Simulation summary

monoclinic palladium tin telluride (Pd4SnTe5) (space group C2/m) by r²SCAN+rVV10 -> bulk resistivity times mean free path along the axis where the product is largest 38.4 ×10⁻¹⁶ Ω m²
hexagonal dysprosium copper germanide (DyCuGe) (space group P63mc) by r2SCAN -> free-carrier plasma energy without interband screening 2.21 eV, minimum unscreened ħω_p over polarizations 1.41 eV, lowest plasmon energy ħω_pl 15.06 eV, localised surface plasmon Q factor (−ε1/ε2) for 633 nm light 0.05, solar-weighted absorptance of an optically thick sample 47 %, T_vis of a 10 nm film 23 %
orthorhombic magnesium chromite (space group Cmcm) by r²SCAN+U -> E(VB) − E(VB−1) in the spin channel of the valence-band maximum 0.00 eV
La5ScZn6 (space group Immm) by r2SCAN -> net spin moment 0.00 μB/atom